Calculated properties

HSE predicts that the (Sr_Hf–N_O) defect complex in o-HfO2 (Pca2_1, No. 29) (charge 0, spin 1/2, on the O site with 3 Hf at a mean 2.10 Å, about C1 symmetry, nucleus: Hf with 7 O at 2.02 to 2.34 Å, 2.97 Å from the atom with the most spin) (remark: the electron may be partly the host's own; the isotropic part lacks core polarization) has an isotropic ¹⁷⁷Hf hyperfine coupling a of 10.9 MHz and an axial ¹⁷⁷Hf hyperfine coupling b (A∥ = a + 2b) of 1.68 MHz. PBEsol on HSE06 geometries gives the (Sr_Hf–N_O) defect complex in HfZrO4 (Pc, No. 7) (polar orthorhombic phase, Hf and Zr in alternate (001) planes, charge 0, spin 1/2, on the O site with 2 Hf and 1 Zr at a mean 2.11 Å, about C1 symmetry, nucleus: Hf with 7 O at 1.99 to 2.64 Å and 1 N at 2.17 Å, 2.17 Å from the atom with the most spin) (remark: the isotropic part lacks core polarization) an isotropic ¹⁷⁷Hf hyperfine coupling a of -13.5 MHz and an axial ¹⁷⁷Hf hyperfine coupling b (A∥ = a + 2b) of 0.91 MHz.